Simulation summary

HSE06 hybrid DFT predicts that a neutral Ir-on-Pd antisite (next to 12 Pd) in IrPd7 (Fm-3m) (32-atom cell) has a density of states within about 0.4 eV of the Fermi level of 1.039 states/eV per atom.
r2SCAN+SOC gives V_C⁰ (next to 3 Nb and 3 Ta) in Ta₃Nb₂TiC₆ (P1̄) (24-atom supercell) a density of states within about 0.4 eV of the Fermi level of 0.324 states/eV per atom.
r2SCAN+rVV10 predicts that La₂Ru₂Al (Immm) has a density of states within about 0.4 eV of the Fermi level of 0.636 states/eV per atom.
HSE06 hybrid DFT gives Sr_Ba in BaAu₄Bi (F4̄3m) (with 12.5% strontium) a density of states within about 0.4 eV of the Fermi level of 0.243 states/eV per atom.
HSE12+SOC predicts that A15 W3Si (Pm-3n) has a density of states within about 0.4 eV of the Fermi level of 0.344 states/eV per atom.
r2SCAN-L predicts that Ge_Ag in alpha′-Ag₃In (site fraction 1/24) has a density of states within about 0.4 eV of the Fermi level of 0.324 states/eV per atom.
DFT-LDA gives As_Se (site 1 of 2) in In₄S₃Se₂Te (Cm) (site fraction 1/6) a density of states within about 0.4 eV of the Fermi level of 0.283 states/eV per atom.
HSE06 hybrid DFT gives La substituting for Y in Y2Pd4InGe3 (C222) (1 in 6) a density of states within about 0.4 eV of the Fermi level of 0.422 states/eV per atom.
HSE12s gives O_N (next to 2 Ti and 4 Zr) in Zr₃TiN₄ (C2/m) (with 6.25% oxygen) a density of states within about 0.4 eV of the Fermi level of 0.304 states/eV per atom.
optB88-vdW predicts that LaPt₂Ag₃ (P6/mmm) has a density of states within about 0.4 eV of the Fermi level of 0.341 states/eV per atom.
DFT-LDA predicts that Hg substituting for Zn in Mg5Zn (R32) (1 in 8) (remark: doubtful) has a density of states within about 0.4 eV of the Fermi level of 0.337 states/eV per atom.
r2SCAN meta-GGA predicts that Ta₈NiB₆ (Amm2) (near pair) has a density of states within about 0.4 eV of the Fermi level of 0.334 states/eV per atom and an interaction energy of the pair (negative for attraction) of -0.601 eV.
DFT (PBEsol) gives Cu_Mn in TiMnRh₂ (P4/mmm) (site fraction 1/8) a density of states within about 0.4 eV of the Fermi level of 0.506 states/eV per atom, a spin polarisation near the Fermi level of 14.40 %, a net spin moment of the cell of 33.84 μB and a largest spin moment on one atom of 3.825 μB.
TM predicts that Pt_Pd in La₂Ir₃PdAl₄ (P4̄m2) (site fraction 1/4) has a density of states within about 0.4 eV of the Fermi level of 0.634 states/eV per atom.
DFT (PBEsol) predicts that a neutral Ir vacancy (site 2 of 3) in TaIr5 (Cmmm) (36-atom cell) has a density of states within about 0.4 eV of the Fermi level of 0.723 states/eV per atom.
revTPSS gives Al substituting for Ni in KNi2Sb2P2 (Immm) (25% Al) a density of states within about 0.4 eV of the Fermi level of 0.357 states/eV per atom.
HSE03+SOC predicts that Ta₃Cu₂ (I4/mmm) has a density of states within about 0.4 eV of the Fermi level of 0.474 states/eV per atom.
DFT (PBEsol) gives Bᵢ⁰ in Y₂Ir₄GeSi₃ (P4̄m2) (30-atom supercell) a density of states within about 0.4 eV of the Fermi level of 0.402 states/eV per atom.
r2SCAN meta-GGA gives a neutral V-on-W antisite (next to 5 V and 9 W) in V3W5 (P4/mmm) (32-atom cell) a density of states within about 0.4 eV of the Fermi level of 0.668 states/eV per atom.
HSE06 hybrid DFT predicts that NiHfP₂ (P4/nmm) (remark: doubtful: the average over energy may be far from the value at the Fermi level itself, and can even change the other way) has a density of states within about 0.4 eV of the Fermi level of 0.260 states/eV per atom.
DFT (PBEsol) predicts that Ti8C4NO3 (R-3m) has a density of states within about 0.4 eV of the Fermi level of 0.373 states/eV per atom, a shear modulus (Hill average) of 167.6 GPa, a Young's modulus (Hill average) of 412.2 GPa, an elastic constant C11 of 477.8 GPa, an elastic constant C12 of 142.0 GPa and an elastic constant C13 of 149.5 GPa.
HSE03 predicts that CaMg₅Ga₂ (C2/m) has a density of states within about 0.4 eV of the Fermi level of 0.338 states/eV per atom.
HSE06 hybrid DFT predicts that Au_Pt in Ca₂RhPt₃ (R3̄m) (site fraction 1/12) has a density of states within about 0.4 eV of the Fermi level of 0.427 states/eV per atom.
r2SCAN meta-GGA predicts that Al_Zr (site 1 of 2) in Zr₂WTi₂C₅ (R3m) (site fraction 1/8) has a density of states within about 0.4 eV of the Fermi level of 0.214 states/eV per atom.
DFT (PBEsol) predicts that Au substituting for Ir in V6IrNi (Pm-3) (1 in 4) has a density of states within about 0.4 eV of the Fermi level of 1.117 states/eV per atom.
DFT (PBEsol) gives Mg_Ge (site 1 of 2) in Fe2P-type Pt₂Ge (with 11.1% magnesium) a density of states within about 0.4 eV of the Fermi level of 0.331 states/eV per atom.
BEEF-vdW gives S_Sn⁰ in CdSnS₂ (P4/mmm) (32-atom supercell) a density of states within about 0.4 eV of the Fermi level of 0.222 states/eV per atom.
HISS predicts that S_Te (site 1 of 2) in Ta₂WSe₄Te₂ (P3m1) (site fraction 1/8) (remark: doubtful: the cells may differ in a second way, such as a distortion that only some of them made, so their differences needn't come from the stated change) has a density of states within about 0.4 eV of the Fermi level of 0.334 states/eV per atom.
BLYP predicts that a neutral Pt vacancy (site 2 of 4) in Ta2Pt9Al (P4/mmm) (24-atom cell) has a density of states within about 0.4 eV of the Fermi level of 0.549 states/eV per atom.
DFT (PBEsol) predicts that V_Pt⁰ (site 1 of 4) in TaPt₉Cu₂ (P4/mmm) (24-atom supercell) has a density of states within about 0.4 eV of the Fermi level of 0.872 states/eV per atom.
r2SCAN meta-GGA gives Hᵢ⁰ in Ta₂RuCoSi₂ (R3̄m) (24-atom supercell) a density of states within about 0.4 eV of the Fermi level of 0.578 states/eV per atom.
rVV10 gives Ti₆Pt₇Al₁₆ (Fm3̄m) a density of states within about 0.4 eV of the Fermi level of 0.342 states/eV per atom.